{"compound": "NbSi(001) surface", "space_group": "P2_13", "system": "film thickness 7.5 Å", "method": "HSE12s+SOC", "vacuum work function [eV]": 3.98}
{"compound": "Cu3AsTe4", "space_group": "Pmn21", "system": "(010) surface, 14.3 Å film", "method": "PBEsol", "vacuum work function [eV]": 5.09}
{"compound": "AlIrZrMg(110) surface", "space_group": "F-43m", "system": "film thickness 6.8 Å", "method": "vdW-DF-cx", "vacuum work function [eV]": 3.31}
{"compound": "Pd2AgCu3", "system": "(101) film, about 8 Å thick ({310} on the underlying cubic axes)", "method": "LDA", "vacuum work function [eV]": 4.78}
{"compound": "VPtB", "space_group": "Cmcm", "system": "(001) surface, 4.4 Å film", "method": "HSE06", "remark": "doubtful", "vacuum work function [eV]": 4.98}
{"compound": "Hf2S", "space_group": "P-3m1", "system": "(11-20) surface, 6.8 Å film", "method": "HSE06", "vacuum work function [eV]": 3.28}
{"compound": "Ga", "system": "slab model of the (010) surface, ≈12 Å thick, Ga → In substitution at the outermost Ga sites", "method": "optPBE-vdW", "vacuum work function [eV]": 4.03}
{"compound": "Al3Ga2PtSc3(10-10) surface", "space_group": "P-62m", "system": "film thickness 17.3 Å", "method": "v2-sregTM", "vacuum work function [eV]": 3.78}